Calculated properties

trigonal SrZnO2 (No. 152) | MACE-MPA-0 (machine-learned potential) | lowest optical phonon at the zone centre (negative if imaginary): 41.35 cm⁻¹
tetragonal ZrRu2Si2 (No. 139) | PET-OMat-S (machine-learned potential) | lowest optical phonon at the zone centre (negative if imaginary): 100.1 cm⁻¹
Ni3PdGa8 (Pm-3m) | SCAN | theoretical band gap: 0.00 eV
tetragonal KBiZr2O6 (No. 99) | r²SCAN | energy of formation: -2.81 eV/atom
tetragonal W2IrRh (No. 139) | GGA-PBEsol (remark: without LO-TO splitting) | top optical phonon: 226 cm-1
monoclinic TeSe2 (No. 12), under uniaxial strain of +2% in the [001] direction | r2SCAN+D4 | theoretical smallest direct gap: 0.779 eV
monoclinic ordered Ga0.25Al0.75N (No. 8), -0.5% (001) biaxial strain | r²SCAN | longest distance from Ga to its first shell of neighbours: 1.951 Å | strain normal to the (001) plane: 0.337 %
monoclinic Y4AsP2Se (No. 10) | HSE | density of states within about 0.2 eV of the Fermi level: 0.197 states/eV per atom
trigonal Sr2CaS3 (No. 164) | HSE | energy of formation: -2.29 eV/atom
monoclinic K2LaBiTe4 (No. 10) | r²SCAN | static permittivity: 25.6
rhombohedral CsTlO2 (No. 166), -0.75% (0001) biaxial strain | DFT-LDA | volume: 17.1 Å³/atom
orthorhombic ZrIrPtAu (No. 47) | HSE | lowest optical phonon at the zone centre (negative if imaginary): 106.8 cm⁻¹
hexagonal SrAuP (No. 187) | HSE | energy of formation: -0.97 eV/atom
monoclinic Mg2Se3O (No. 4), in the Mg2S3O lattice | r²SCAN | lowest optical phonon at the zone centre (negative if imaginary): 58.99 cm⁻¹ | mean electronic relative permittivity: 7.753 | long-wavelength refractive index (mean over directions): 2.784
hexagonal Cs2AgAuTe2 (No. 187) | DFT-LDA | shear modulus (Hill average): 16.03 GPa | Young's modulus (Hill average): 41.56 GPa | elastic constant C11: 77.39 GPa | elastic constant C12: 45.13 GPa | elastic constant C13: 14.56 GPa | elastic constant C33: 37.56 GPa
Au3Zn (P4/mmm) | r²SCAN | density of states within about 0.2 eV of the Fermi level: 0.268 states/eV per atom | mean Fermi velocity: 11.61 10⁵ m/s | Drude plasma energy (mean over directions): 8.540 eV | Drude plasma energy (in the basal plane): 8.607 eV | Drude plasma energy (along c): 8.405 eV | resistivity times mean free path, ρλ (mean over directions): 9.063 10⁻¹⁶ Ω m²
CaC2-type BaO2, (110) biaxial strain, ε∥ = -4.5%, ε⊥ = 0 | HSE | mean distance to the nearest neighbour: 1.818 Å | shortest distance from Ba to its first shell of neighbours: 2.549 Å | longest distance from Ba to its first shell of neighbours: 2.786 Å
In3Al2P3Sb2 (Imm2) | r²SCAN | volume: 26.7 Å³/atom
monoclinic SnPb5S2Se4 (No. 12) | GGA-PBEsol | elastic Debye temperature: 218.8 K
hexagonal PdIn (No. 191) | r²SCAN | lowest optical phonon at the zone centre (negative if imaginary): 66.86 cm⁻¹ | resistivity from phonons at 300 K (in the basal plane): 30.98 μΩ cm | resistivity from phonons at 300 K (along c): 4.977 μΩ cm | electron-phonon coupling constant λ: 0.324 | electrons' mean free path at 300 K: 12.87 nm
Na2MgZrTe4 (P2/m) | SCAN+rVV10 | theoretical band gap: 0.39 eV
tetragonal ZrIr2In (No. 139) | HISS | density of states within about 0.2 eV of the Fermi level: 0.179 states/eV per atom | mean Fermi velocity: 10.66 10⁵ m/s
orthorhombic RbZnAuS2 (No. 67) | MACE-MPA-0 (machine-learned potential) | shear modulus (Hill average): 6.40 GPa | Young's modulus (Hill average): 17.54 GPa | Poisson's ratio (Hill average): 0.370 | longitudinal speed of sound in a polycrystal: 2.480 km/s | transverse speed of sound in a polycrystal: 1.127 km/s | elastic Debye temperature: 125.9 K
orthorhombic TaMoN2 (No. 36), in the TaNbN2 lattice | WC | density of states within about 0.2 eV of the Fermi level: 0.462 states/eV per atom
Mo3In (P4/mmm) | GGA-PBEsol | elastic Debye temperature: 359.4 K
tetragonal TiSnO4 (No. 119), (1+1) SL | DFT-LDA | volume: 12.6 Å³/atom
rhombohedral CaCu3 (No. 166) | GAM (remark: doubtful: it relaxed to a cell whose proportions differ from the given one's by over 8%) | energy of formation: 0.15 eV/atom
Mg6SnS8 (Fm-3m) | r²SCAN | mean electron mass: 0.34 m_e
monoclinic La2AgAuIn2Ga4 (No. 5), +0.8% (001) biaxial strain | PET-OMat-S (machine-learned potential) (remark: without LO-TO splitting) | top optical phonon: 214 cm-1
cubic VNiSb (No. 216), pressurized to 2.5 GPa | DFT-LDA | net moment: 0.63 μB/atom
tetragonal Ag2Cu3Zn (No. 123) | GGA-PBEsol | bulk modulus: 138 GPa
Hf2MoPd (P4/mmm) | PET-MAD-S 1.6 (machine-learned potential) | lowest optical phonon at the zone centre (negative if imaginary): 80.09 cm⁻¹